As measured, SnCuKSe3 (C2/c) has a band gap of 1.04 eV.
Q: What does HSE06 give for SnCuKSe3 in P2221?
A: The computed E_gap is 1.25 eV.

Q: What does HSE06 give for VRbF6 in R-3?
A: The computed E_gap is 5.16 eV.

Task: estimate the r²SCAN result for TcRu2RhB6 in P-6m2.
Answer: computed E_gap 0.00 eV

Task: estimate the HSE06 result for RbPS2Cl2 in C2/c.
Answer: computed E_gap 3.38 eV

Task: estimate the HSE06 result for YLi3F6 in Pmn21.
Answer: computed E_gap 9.19 eV

Q: What does r2SCAN+rVV10 give for LaCu2In in Fm-3m?
A: The computed E_gap is 0.00 eV.

Task: estimate the DD-r2SCANH with spin-orbit coupling result for BiSrO2Br in Cmcm.
Answer: computed E_gap 5.03 eV

Task: estimate the G0W0 with spin-orbit coupling result for BaHg2O2 in C2/m.
Answer: computed E_gap 3.08 eV